Fe2GeMn4Si in P-4m2, (001) in-plane biaxial strain of -3.6% / DFT (PBEsol) (remark: doubtful) / electronic density of states near the Fermi level (within about 0.2 eV) 0.516 states/eV per atom / spin polarisation in the vicinity of the Fermi level 56.16 % / maximum local spin moment 2.291 μ_B / strain energy 31.77 meV/atom / ⟨σ∥⟩ (tension positive) -12.20 GPa
BaCuTe2 in P4/nmm, (001) in-plane biaxial strain of +1% / rVV10 / electronic density of states near the Fermi level (within about 0.2 eV) 0.276 states/eV per atom
GaPdPt2Sc4 in R-3m, uniaxial [0001] strain of +1.5%, laterally clamped / r2SCAN meta-GGA / electronic density of states near the Fermi level (within about 0.2 eV) 0.518 states/eV per atom / strain energy 2.420 meV/atom / uniaxial stress (+ tensile, − compressive) 2.841 GPa
AgIn2Ni in P3m1, pressurized to 4 GPa / DFT (PBEsol) (remark: doubtful: the k-mesh, or the interpolation on it, may be too coarse) / electronic density of states near the Fermi level (within about 0.2 eV) 0.496 states/eV per atom / mean Fermi speed 5.769 10⁵ m/s
Cu5NiRu2 in Pmmm / r2SCAN meta-GGA / electronic density of states near the Fermi level (within about 0.2 eV) 0.841 states/eV per atom
Ge2Pb3RuY3 in P-62m / HSE06 hybrid DFT / electronic density of states near the Fermi level (within about 0.2 eV) 0.394 states/eV per atom
GeMn3 in P6_3/mmc, pressurized to 16 GPa / r2SCAN meta-GGA / electronic density of states near the Fermi level (within about 0.2 eV) 0.613 states/eV per atom / spin polarisation in the vicinity of the Fermi level -20.42 % / maximum local spin moment 1.758 μ_B; vs lab value: GeMn3 (D0_19, P63/mmc) at ambient pressure: ordered moment 2.4 μB (for Mn, 77 K, composition Mn3.4Ge)
CoMnSi2Zr in I-4m2 / DFT-LDA / electronic density of states near the Fermi level (within about 0.2 eV) 0.775 states/eV per atom / maximum local spin moment 0.000 μ_B
MnPt7 in Cmmm, (001) in-plane biaxial strain of +1.5% / DFT (PBEsol) / electronic density of states near the Fermi level (within about 0.2 eV) 1.209 states/eV per atom / spin polarisation in the vicinity of the Fermi level 20.89 % / maximum local spin moment 3.651 μ_B / strain energy 5.087 meV/atom / ⟨σ∥⟩ (tension positive) 3.612 GPa
NiPrRhSbSn in P4/nmm / HSE06 hybrid DFT / electronic density of states near the Fermi level (within about 0.2 eV) 0.304 states/eV per atom / spin polarisation in the vicinity of the Fermi level 3.83 % / maximum local spin moment 1.940 μ_B
Pu2O3 (plutonium(III) oxide) in P-3m1 / TM (remark: doubtful) / electronic density of states near the Fermi level (within about 0.2 eV) 1.361 states/eV per atom / spin polarisation in the vicinity of the Fermi level 100 %
Al2GaLaZn in I4mm / HSE06 hybrid DFT / electronic density of states near the Fermi level (within about 0.2 eV) 0.171 states/eV per atom
A15 AuV3, (111) in-plane biaxial strain of +0.75% / MS-PBEl / electronic density of states near the Fermi level (within about 0.2 eV) 1.573 states/eV per atom / strain energy -0.802 meV/atom / ⟨σ∥⟩ (tension positive) 0.533 GPa
Mo3Ta5 in P4/mmm / DFT-LDA / electronic density of states near the Fermi level (within about 0.2 eV) 0.802 states/eV per atom
Co2NbZr2 in Immm / DFT (PBEsol) / electronic density of states near the Fermi level (within about 0.2 eV) 0.912 states/eV per atom / G_VRH 44.41 GPa / polycrystalline Young's modulus (Hill) 122.3 GPa / Hill-averaged Poisson ratio 0.377 / polycrystalline longitudinal sound velocity 5.327 km/s / transverse elastic wave velocity in the polycrystal 2.364 km/s
AgCu in P4/mmm / LAK / electronic density of states near the Fermi level (within about 0.2 eV) 0.268 states/eV per atom
AuPd4Sb in R-3m / HLE17 / electronic density of states near the Fermi level (within about 0.2 eV) 0.365 states/eV per atom
Fe3Ni in P63/mmc, at 8 GPa / TASK / electronic density of states near the Fermi level (within about 0.2 eV) 0.984 states/eV per atom / spin polarisation in the vicinity of the Fermi level -76.41 % / maximum local spin moment 2.696 μ_B
BiPbPd6 in P4/mmm / r2SCAN meta-GGA (remark: doubtful: the k-mesh, or the interpolation on it, may be too coarse) / electronic density of states near the Fermi level (within about 0.2 eV) 0.481 states/eV per atom
AlRu7 in I4/mmm / HSE06 hybrid DFT / electronic density of states near the Fermi level (within about 0.2 eV) 0.740 states/eV per atom
Ca2Au4Zn3Ga in P-4m2, -3% uniaxial strain along [110] / r2SCAN meta-GGA (remark: doubtful) / electronic density of states near the Fermi level (within about 0.2 eV) 0.389 states/eV per atom
AgAu2Ga2La in P-3m1 / TM / electronic density of states near the Fermi level (within about 0.2 eV) 0.553 states/eV per atom
Al4CuGe2Sc in R-3m, shear strain of +3.6% between the [0001] and [11-20] directions / AM05 / electronic density of states near the Fermi level (within about 0.2 eV) 0.202 states/eV per atom
OSiZn3 in Imma / HSE06 hybrid DFT / electronic density of states near the Fermi level (within about 0.2 eV) 0.107 states/eV per atom
Cu8Si in I4/mmm / vdW-DF (remark: doubtful: the k-mesh, or the interpolation on it, may be too coarse) / electronic density of states near the Fermi level (within about 0.2 eV) 0.253 states/eV per atom
Pt2Ni3Pb4 in P3m1, -2.25% biaxial strain in the (0001) plane / HSE06 hybrid DFT / electronic density of states near the Fermi level (within about 0.2 eV) 0.372 states/eV per atom / strain energy 13.65 meV/atom / ⟨σ∥⟩ (tension positive) -5.257 GPa
FePt3 in R-3m, in the unit cell of MoPt3 / DFT (PBEsol) / electronic density of states near the Fermi level (within about 0.2 eV) 1.016 states/eV per atom / mean Fermi speed 4.273 10⁵ m/s / spin polarisation in the vicinity of the Fermi level -3.05 % / G_VRH 70.71 GPa / polycrystalline Young's modulus (Hill) 189.5 GPa / elastic constant C11 348.3 GPa
InN2PbTi4 in P-6m2, in the unit cell of Ti4InGeN2 / r2SCAN meta-GGA / electronic density of states near the Fermi level (within about 0.2 eV) 0.636 states/eV per atom
Ta5Ti3 in Im-3m / DFT-LDA / electronic density of states near the Fermi level (within about 0.2 eV) 1.803 states/eV per atom
CdSb2 in P-3m1 / HSE06 hybrid DFT / electronic density of states near the Fermi level (within about 0.2 eV) 0.346 states/eV per atom
CoPtSi in P4/nmm / TASK / electronic density of states near the Fermi level (within about 0.2 eV) 0.684 states/eV per atom
CsCl-type InYb / DFT-LDA / electronic density of states near the Fermi level (within about 0.2 eV) 1.419 states/eV per atom / mean Fermi speed 2.825 10⁵ m/s